First-principles data

crystal	space group	case	theory	remark	result
triclinic CuAuF4	P-1, triclinic	-	r²SCAN	-	mean phonon frequency (Cu) 204 cm-1; mean phonon frequency (Au) 106 cm-1; mean phonon frequency (F) 276 cm-1
hexagonal La3ZnAlS7	P63, hexagonal	T = 300 K	r²SCAN	-	frequency below which heat is carried (50%) 36 cm-1; frequency below which heat is carried (90%) 97 cm-1
BaGa2GeSe6	P1	-	r²SCAN+rVV10	without LO-TO splitting	top optical phonon 293 cm⁻¹
C4H6AgN3O3S	P-1	electrons	HSE06 with spin–orbit coupling	-	Seebeck coefficient at 900 K (doping 1e+18 per cm³) -697 μV/K; Seebeck coefficient at 900 K (doping 1e+19 per cm³) -498 μV/K; Seebeck coefficient at 900 K (doping 1e+20 per cm³) -300 μV/K; Seebeck coefficient at 900 K (doping 1e+21 per cm³) -101 μV/K